{"compound": "wurtzite aluminum nitride", "system": "gallium–zirconium complex (Ga_Al–Zr_Al), charge 0, spin 1/2, about Cs symmetry, nucleus: Ga with 4 N at 1.92 to 1.96 Å, part of the defect, 3.32 Å from the atom with the most spin", "method": "HSE06", "quadrupole coupling eQVzz/h of ⁶⁹Ga [MHz]": -8.66, "field-gradient asymmetry η": 0.67, "net spin on the atom (in its Voronoi cell) [electrons]": 0.015, "net s spin on the atom (in its PAW sphere) [electrons]": 0.005, "net p spin on the atom (in its PAW sphere) [electrons]": 0.006, "net d spin on the atom (in its PAW sphere) [electrons]": 0.002}
{"compound": "fluorinated bixbyite In2O3(111) with 3.4 F/nm²", "system": "reaction In(CH3COO)* + 2 F* → In vacancy + InF2(CH3COO)(g) at a top In atom (originally bonded to 3 O and 3 F), 1.78 nm² cell", "method": "r²SCAN+rVV10", "remark": "not checked against measurements; a state may be metastable", "desorption energy of the etch product [eV]": 6.13}
{"compound": "gaseous TiCl4(AsH3)", "system": "name: (arsine)tetrachlorotitanium", "method": "binary-encounter-Bethe (BEB) theory on G0W0 levels//ωB97X-D3(BJ)", "remark": "not checked against measurements", "total electron-impact ionization cross section at 12 eV [Å²]": 0.487, "total electron-impact ionization cross section at 15 eV [Å²]": 3.50, "total electron-impact ionization cross section at 20 eV [Å²]": 9.29, "total electron-impact ionization cross section at 30 eV [Å²]": 16.5, "total electron-impact ionization cross section at 50 eV [Å²]": 21.8, "total electron-impact ionization cross section at 70 eV [Å²]": 22.5}
{"compound": "amorphous gallium-zinc oxide (5:1 Ga:Zn)", "system": "O atom (bonded to 2 Ga and 1 Zn; 2.92 Å from the defect) at interstitial H (charge +1; as a hydroxyl; nearest metals Ga at 2.4 Å, Ga at 2.4 Å, Ga at 2.5 Å, Ga at 2.9 Å and Zn at 3.1 Å)", "method": "r²SCAN", "remark": "such values missed their lab check; a learned potential made the glass", "quadrupole coupling C_Q of ¹⁷O [MHz]": 5.51, "field-gradient asymmetry η": 0.21}
{"compound": "the aqueous oxidation of the Si-Si bond of SiH2(SiH3)-SiH3 (a cluster model of silicon) by HO2⁻", "system": "2 further explicit waters, etchant at 1 mol/L, multistep oxidation", "method": "DLPNO-CCSD(T)/CBS//B3LYP-D4 plus ωB97M-V/SMD solvation", "remark": "this method missed its lab check", "Gibbs energy barrier at 25 °C (largest rise from the reactants or any minimum reached first) [kJ/mol]": 49.3, "log10 of the Eyring rate per bond in s⁻¹ (25 °C, 1 mol/L of etchant)": 4.2}
{"compound": "pre-reaction complex of the gas-phase protolysis YCl3 + CH3CH(CH3)OH → Y(CH3CH(CH3)O)Cl2 + HCl", "system": "singlet", "method": "ωB97X-D3(BJ)", "entropy at 298 K and 1 bar relative to the separated reactants [J/(mol K)]": -160.8, "total Hirshfeld charge on the first reactant's atoms [e]": -0.33}
{"compound": "amorphous oxide with a metal composition of In:Ga:Zn = 1:1:2", "system": "O atom (bonded to 1 In, 1 Ga and 1 Zn; 3.50 Å from the defect) at an O vacancy holding two H (charge +2; as one H on metal and a hydroxyl; the missing O was bonded to 2 In and 2 Zn; nearest metals Zn at 1.9 Å, In at 2.2 Å, In at 2.5 Å, Zn at 2.6 Å and Ga at 3.3 Å)", "method": "r²SCAN", "remark": "not checked against measurements; a learned potential made the glass; without the cell's charged background, about 0.2 eV higher per unit of positive charge; with the core hole its sign may differ", "initial-state O 1s binding-energy shift (relative to its element's mean in the defect-free film) [eV]": -0.26, "initial-state O 1s binding-energy shift (relative to the same atom without the defect) [eV]": 0.07}
{"compound": "AlAs (aluminum arsenide)", "space_group": "F-43m", "system": "in biaxial tension in (111), equal strains in the plane, free along its normal", "method": "r²SCAN", "volume change (at 24% biaxial strain) [%]": 42.0, "volume change (at 26% biaxial strain) [%]": 45.8}
{"compound": "(0001)-oriented β-Si3N4 with 6.0 OH and 6.0 NH surface species per nm²", "system": "band of the N-H stretch of hydrogen-bonded NH bonded to two Si (one mode per cell) at the reacting site before the step O-H* + Hf(NMe2)4 → O-Hf(NMe2)3* + HNMe2, 1.5 nm² cell", "method": "rev-vdW-DF2", "remark": "not checked against measurements", "infrared intensity (per cell, field normal to the surface) [km/mol]": 10}
{"compound": "TiAl3", "space_group": "I4/mmm", "system": "Cr migration by the vacancy mechanism, starting from Cr on Al's site and a vacancy of Al, whose lowest pair has Cr moved to Ti's site", "method": "PBEsol on r²SCAN geometries", "remark": "not checked against measurements; the host rearranges differently round the pair and the lone vacancy", "solute-vacancy binding energy (positive if they attract) [eV]": 0.46}
{"compound": "hydroxylated h-La2O3(0001) with 10.0 OH nm⁻²", "system": "Cl atom (bonded to 2 La of the surface; accepting 2 H bonds from O) of reacted HCl (split into Cl (on La) and H (on O)), coverage 0.83 per nm²", "method": "r²SCAN+rVV10", "remark": "one of several forms of this termination; the surface is metastable, as it has a lower form; other products may be lower", "shortest bond length Cl-La (to the surface) [Å]": 3.13, "longest bond length Cl-La (to the surface) [Å]": 3.25, "shortest hydrogen-bond length from H to its acceptor (accepted from O) [Å]": 2.32, "height above the adsorbate-free surface's top heavy atom [Å]": 0.8}
{"compound": "SnF4(001) surface", "system": "reaction Sn* + F* + SiBr4(g) → SnBr* + SiFBr3(g) at a top Sn atom (originally bonded to 6 F), 1.65 nm² cell", "method": "HSE06-D3(BJ)//r²SCAN+rVV10", "remark": "not checked against measurements", "reaction energy of the ligand's uptake [eV]": -1.06}